r²SCAN predicts that an O atom (bonded to 2 Ga and 1 Zn; 2.93 Å from the defect) at interstitial H (charge -1; as H on metal; nearest metals Ga at 1.6 Å, Ga at 2.5 Å, In at 2.7 Å, Ga at 2.9 Å and Ga at 3.4 Å) in a-InGaZnO (In:Ga:Zn = 1:4:1) (remark: such values missed their lab check; a learned potential made the glass; usually not the lowest form at this charge) has a ¹⁷O quadrupole coupling C_Q (eQV_zz/h) of 5.26 MHz and an asymmetry parameter of the nuclear quadrupole interaction of 0.46.

r2SCAN with semicore states predicts that an O atom (bonded to 2 In, 1 Ga and 1 Zn at 1.84 to 2.32 Å) in amorphous In-Ga-Zn oxide (In:Ga:Zn = 3:1:1) (defect-free, quenched sample 3) (remark: such values missed their lab check; a learned potential made the glass) has a ¹⁷O quadrupole coupling C_Q (eQV_zz/h) of -2.76 MHz.

r²SCAN gives an O atom (bonded to 1 In and 3 Zn; 3.72 Å from the defect) at interstitial H (charge +1; as a hydroxyl; nearest metals Zn at 2.4 Å, Zn at 2.4 Å, Zn at 2.4 Å, In at 2.5 Å and In at 2.7 Å) in amorphous In-Zn mixed oxide with a molar In-to-Zn ratio of 1:3 (remark: such values missed their lab check; a learned potential made the glass) a ¹⁷O quadrupole coupling C_Q (eQV_zz/h) of 2.05 MHz and an asymmetry parameter of the nuclear quadrupole interaction of 0.79.

HSE06 on r2SCAN geometries predicts that an O atom (bonded to 3 In; 3.10 Å from the defect) at an O vacancy (charge 0; the missing O was bonded to 3 In; nearest metals In at 1.7 Å, In at 2.0 Å, In at 2.6 Å, In at 3.8 Å and In at 3.8 Å) in amorphous In2O3 (remark: such values missed their lab check; a learned potential made the glass; it may ionize in a larger cell) has a ¹⁷O quadrupole coupling C_Q (eQV_zz/h) of 4.63 MHz.

HSE06 on r2SCAN geometries predicts that an O atom (neighbours Ga at 1.81 Å (which has 4 O), Zn at 1.93 Å (4 O), Ga at 1.95 Å (4 O); 2.59 Å from the defect) at interstitial H (charge -1; as H on metal; nearest metals Ga at 1.6 Å, Zn at 2.0 Å, Zn at 2.4 Å, Ga at 3.1 Å and Zn at 3.1 Å) in a-InGaZnO4 (cooling rate 3 K/ps) (remark: such values missed their lab check; a learned potential made the glass; usually not the lowest form at this charge) has a ¹⁷O quadrupole coupling C_Q (eQV_zz/h) of 3.67 MHz and an asymmetry parameter of the nuclear quadrupole interaction of 0.80.

HSE06 on r2SCAN geometries predicts that an O atom (of a hydroxyl; neighbours In at 2.22 Å (which has 5 O), In at 2.28 Å (6 O), In at 2.42 Å (5 O); H at 0.973 Å; 0.97 Å from the defect) at interstitial H (charge +1; as a hydroxyl; nearest metals In at 2.6 Å, In at 2.8 Å, In at 2.9 Å, In at 3.0 Å and Ga at 3.1 Å) in amorphous In-Ga-Zn oxide (In:Ga:Zn = 2:2:1) (remark: such values missed their lab check; a learned potential made the glass) has a ¹⁷O quadrupole coupling C_Q (eQV_zz/h) of -5.65 MHz and an asymmetry parameter of the nuclear quadrupole interaction of 0.54.

r²SCAN predicts that an O atom (bonded to 4 Zn at 1.90 to 1.97 Å) in a-InGaZnO (In:Ga:Zn = 1:1:2) (quenched structure 3, no defects) (remark: such values missed their lab check; a learned potential made the glass) has a ¹⁷O quadrupole coupling C_Q (eQV_zz/h) of -2.62 MHz and an asymmetry parameter of the nuclear quadrupole interaction of 0.30.

LAK on r2SCAN geometries predicts that an O atom (bonded to 4 In; to 3 In without the defect; 2.64 Å from the defect) at an O vacancy holding two H (charge 0; as two H on metals; the missing O was bonded to 4 In; nearest metals In at 2.1 Å, In at 2.2 Å, In at 2.3 Å, In at 2.3 Å and In at 3.4 Å) in a-InGaZnO (In:Ga:Zn = 10:1:1) (remark: such values missed their lab check; a learned potential made the glass) has a ¹⁷O quadrupole coupling C_Q (eQV_zz/h) of 2.09 MHz.

r²SCAN gives an O atom (bonded to 3 In at 2.03 to 2.23 Å) in a-InGaZnO (In:Ga:Zn = 5:1:6) (quenched structure 2, no defects) (remark: such values missed their lab check; a learned potential made the glass) a ¹⁷O quadrupole coupling C_Q (eQV_zz/h) of 5.39 MHz and an asymmetry parameter of the nuclear quadrupole interaction of 0.45.

HSE06 on r2SCAN geometries predicts that an O atom (bonded to 1 In, 1 Ga and 2 Zn; 2.99 Å from the defect) at interstitial H (charge -1; as H on metal; nearest metals Ga at 1.6 Å, Zn at 2.1 Å, In at 2.7 Å, Zn at 3.2 Å and Ga at 3.3 Å) in amorphous In-Ga-Zn oxide (In:Ga:Zn = 1:3:6) (remark: such values missed their lab check; a learned potential made the glass; usually not the lowest form at this charge; includes a lasting rearrangement of the glass) has a ¹⁷O quadrupole coupling C_Q (eQV_zz/h) of -3.68 MHz.

r²SCAN predicts that an O atom (bonded to 2 Ga and 1 Zn; 2.86 Å from the defect) at interstitial H (charge -1; as H on metal; nearest metals Ga at 1.6 Å, Ga at 1.9 Å, Ga at 2.6 Å, Zn at 2.7 Å and Zn at 3.2 Å) in amorphous Ga-Zn oxide (Ga:Zn = 2:1) (remark: such values missed their lab check; a learned potential made the glass; usually not the lowest form at this charge) has a ¹⁷O quadrupole coupling C_Q (eQV_zz/h) of 3.05 MHz and an asymmetry parameter of the nuclear quadrupole interaction of 0.04.

r2SCAN with semicore states gives an O atom (bonded to 2 In and 2 Zn at 2.02 to 2.25 Å) in a-InGaZnO (In:Ga:Zn = 3:1:2) (quenched structure 6, no defects) (remark: such values missed their lab check; a learned potential made the glass) a ¹⁷O quadrupole coupling C_Q (eQV_zz/h) of -2.88 MHz.

HSE06 on r2SCAN geometries predicts that an O atom (neighbours In at 2.06 Å (which has 5 O), In at 2.13 Å (5 O), In at 2.21 Å (5 O), In at 2.45 Å (5 O); 2.4 Å from the defect) at an O vacancy (charge +2; the missing O was bonded to 2 In and 2 Ga; nearest metals Ga at 2.2 Å, In at 2.3 Å, In at 2.5 Å, Ga at 2.8 Å and Zn at 3.3 Å) in a-InGaZnO (In:Ga:Zn = 4:1:1) (remark: such values missed their lab check; a learned potential made the glass; includes a lasting rearrangement of the glass) has a ¹⁷O quadrupole coupling C_Q (eQV_zz/h) of 3.24 MHz and an asymmetry parameter of the nuclear quadrupole interaction of 0.66.

r2SCAN with semicore states gives an O atom (bonded to 2 Ga and 2 Zn at 1.95 to 2.05 Å) in a-InGaZnO (In:Ga:Zn = 1:3:2) (quenched structure 1, no defects) (remark: such values missed their lab check; a learned potential made the glass) a ¹⁷O quadrupole coupling C_Q (eQV_zz/h) of -2.16 MHz.

HSE06 on r2SCAN geometries gives an O atom (bonded to 4 Zn; 3.13 Å from the defect) at an O vacancy (charge +2; the missing O was bonded to 4 Zn; nearest metals Zn at 1.9 Å, Zn at 2.4 Å, Zn at 2.7 Å, Zn at 2.8 Å and Ga at 3.1 Å) in amorphous Ga-Zn mixed oxide with a molar Ga-to-Zn ratio of 1:5 (remark: such values missed their lab check; a learned potential made the glass; includes a lasting rearrangement of the glass) a ¹⁷O quadrupole coupling C_Q (eQV_zz/h) of -2.48 MHz.

HSE06 on r2SCAN geometries gives an O atom (of a hydroxyl; neighbours Zn at 2.03 Å (which has 5 O), Zn at 2.10 Å (4 O), In at 2.23 Å (5 O); H at 0.976 Å; 0.98 Å from the defect) at interstitial H (charge +1; as a hydroxyl; nearest metals Zn at 2.5 Å, Zn at 2.6 Å, In at 2.8 Å, Zn at 2.9 Å and Zn at 3.0 Å) in amorphous In-Ga-Zn oxide (In:Ga:Zn = 2:1:2) (remark: such values missed their lab check; a learned potential made the glass) a ¹⁷O quadrupole coupling C_Q (eQV_zz/h) of -6.11 MHz and an asymmetry parameter of the nuclear quadrupole interaction of 0.33.